Computed values

R-Nb2O5 in C2/m, (010) surface, 7.6 Å film
functional: HSE03
electron affinity: 3.57 eV
measured: Nb2O5 (phase not stated): electron affinity 4.25 eV

Ni$_{2}$PTe$_{2}$ in P6$_{3}$/mmc, freestanding sheet, 3 monolayers
functional: rVV10
remark: doubtful
work function φ: 4.59 eV

SrCaAg(100) in I4mm, 3.8 Å thick film
functional: EV93
calculated VBM–CBM gap: 0.00 eV

In$_{5}$Bi(10$\bar{1}$0) in R32, 9.9 Å thick film
functional: HSE12s
remark: doubtful: the cells may differ in a second way, such as a distortion that only some of them made, so their differences needn't come from the stated change
near-Fermi-level density of states (DOS, window half-width ≈ 0.2 eV): 0.321 states/eV per atom

RuCs$_{2}$Cl$_{6}$ in Fm$\bar{3}$m, point defect Sr$_{Cs}$, on 1 of 8 sublattice sites
functional: r2SCAN+rVV10
remark: doubtful: the cells may be in different spin or electronic states, so their differences needn't come from the stated change
max. atomic spin moment m$_{s}$: 1.333 μ_B

InGaAs2 in I-42m, neutral As vacancy (next to 1 Ga and 3 In), 32-atom cell, from the pure elements
functional: WC
remark: doubtful: it includes the strain energy of another functional's geometry
formation energy E$_{f}$: 2.29 eV

AgSb$_{2}$F$_{12}$ in P$\bar{1}$, freestanding sheet, 2 monolayers
functional: DFT (LDA)
work function φ: 9.81 eV

Sc$_{5}$ZrRh$_{6}$ in C2/m, Pd$_{Rh}$ (next to 6 Sc and 2 Zr), 1 of 18 replaced
functional: BEEF-vdW
near-Fermi-level density of states (DOS, window half-width ≈ 0.4 eV): 0.581 states/eV per atom

RhPd3 in I4/mmm, (100) surface, 5.8 Å film
functional: DFT (r2SCAN)
remark: doubtful
work function φ: 4.92 eV

Mg$_{4}$Au$_{3}$Cu(11$\bar{2}$0) in R$\bar{3}$m, 9.1 Å thick film
functional: DFT (r2SCAN)
mean distance to the closest neighbouring atom: 2.732 angstrom
vertical distance between the film's topmost and bottommost nuclei: 7.051 angstrom
minimum atomic pair distance r$_{min}$: 2.675 angstrom

SnGe$_{10}$Si in Cm
functional: hybrid DFT (HSE06)
calculated occupied-unoccupied gap: 0.130 eV

C40 TaGe$_{2}$
functional: DFT (r2SCAN)
density ρ: 11.26 g/cc
mean distance to the closest neighbouring atom: 2.659 angstrom
a-axis lattice constant: 4.971 angstrom
unit-cell parameter c: 6.742 angstrom
average bond length from Ge to its 14 closest atoms: 2.948 angstrom
measured: density 11.28 g/cm³ (CrSi2 type, pycnometric), a = 4.95, c = 6.74 Å (hexagonal)

Mn$_{2}$Fe$_{3}$Co$_{2}$(110) in C2/m, 11.4 Å thick film
functional: DFT (PBEsol)
work function φ: 4.77 eV

ordered Cd$_{0.6}$Zn$_{0.4}$S$_{0.4}$Se$_{0.6}$ in R3m
functional: PET-MAD-S 1.6 (machine-learned potential)
G$_{Hill}$: 20.09 GPa
Hill Young's modulus E$_{H}$: 53.85 GPa
elastic stiffness c11: 84.63 GPa
elastic stiffness c12: 40.47 GPa
elastic stiffness c13: 38.20 GPa
elastic stiffness c33: 104.2 GPa

BaPdGe$_{2}$(11$\bar{2}$0) in R$\bar{3}$m, 8.6 Å thick film
functional: WC
remark: doubtful: it includes the strain energy of another functional's geometry
surface energy: 0.79 J m-2

Ti$_{13}$Mo$_{13}$Si$_{2}$C$_{24}$ in R3, dopants on nearby sites
functional: DFT (PBEsol)
remark: doubtful: the reference from which the result counts may be unsound
pair interaction energy (negative = attractive): -3.329 eV

Cs$_{2}$MnBr$_{6}$, (111) thin film, thickness ≈ 12 Å, indices referred to the ordered cell, Rb substituted for the outermost Cs
functional: hybrid DFT (HSE06)
net spin moment: 0.33 μB/atom

HfNH in F-43m, (110) surface, 5.2 Å film
functional: DFT (PBEsol)
electron affinity: 3.34 eV

MgPd4Sn2 in R-3m, (0001) surface, 14.5 Å film
functional: DFT (r2SCAN)
near-Fermi-level density of states (DOS, window half-width ≈ 0.2 eV): 0.468 states/eV per atom

Ta$_{4}$CoP in P4/mcc
functional: HSEsol
near-Fermi-level density of states (DOS, window half-width ≈ 0.4 eV): 0.433 states/eV per atom

Na2FeBr4 in Cmmm, Cl substituting for Br (5-fold site), 25% Cl
functional: PBEsol+DMFT
largest screened d-shell local moment in the paramagnetic phase: 3.891 μ_B
maximum equal-time d-shell moment: 3.905 μ_B

HfSeTe in C2/m, P$_{Se}$, 1 of 12 replaced
functional: r2SCAN+D3(BJ)
near-Fermi-level density of states (DOS, window half-width ≈ 0.4 eV): 0.157 states/eV per atom

NpOSe in P4/nmm, neutral v$_{O}$, pure-element reservoirs, 24-atom supercell
functional: MACE-MPA-0 (machine-learned potential)
formation energy E$_{f}$: 4.74 eV

Au$_{8}$Ag(110) in I4/mmm, 6.1 Å thick film
functional: DFT (r2SCAN)
surface energy: 1.03 J m-2